* borophosphosilicate glass with three B and two P to 14 Si (modelled as Si28B6P4O75), reaction B-O + HF → B-F + H-O of one molecule with one B-O bond, at one 1.36 Å bond picked for a low transition state, with the attacked B bonded to 3 O, and the leaving O to 1 B and 1 Si at an angle of 139° to the bond, with the molecule beside it, before it reacts: r2SCAN+rVV10 (remark: the glass is a bond-switching model) d(B–O) between the attacked and leaving atoms 1.37 angstrom, distance of the molecule's fluorine atom from the attacked boron atom 2.41 angstrom, distance of the transferred hydrogen atom from the molecule's fluorine atom 0.96 angstrom, distance d(O–H) between the leaving and transferred atoms 3.14 angstrom